Simulation summary

Within r²SCAN, orthorhombic Ag2CdGeS4 (No. 33) is found to have a temperature derivative of the valence band maximum energy at 300 K without thermal expansion of 0.09 meV/K, a zero-point renormalization of the valence band maximum at fixed lattice parameters of 46 meV and a VBM renormalization at 300 K without thermal expansion of 57 meV. monoclinic ZrV2O6 (No. 8) was studied in r²SCAN+U and HSE06, where its high-frequency relative permittivity equals 5.20, its lattice contribution to the permittivity ε_latt equals 25.6, its refr. index equals 2.28, its n_max − n_min equals 0.143, its normal-incidence reflectance below the band gap equals 0.152 and its optical polarizability equals 14.2 Å³ per formula unit. Within HSE, monoclinic MnC6O2N6H8 (No. 12) is found to have a high-frequency relative permittivity of 2.53, a refr. index of 1.59, a n_max − n_min of 0.320, a normal-incidence reflectance below the band gap of 0.052 and an optical polarizability of 20.3 Å³ per formula unit. Within r²SCAN+U, FrNiAlF6 (Imma) (at 300 K) is found to have a κL along a in a single 100 nm grain of 2.5 W m⁻¹ K⁻¹, a κL along b in a single 100 nm grain of 1.7 W m⁻¹ K⁻¹ and a c-axis κph within one 100 nm crystallite of 1.5 W m⁻¹ K⁻¹.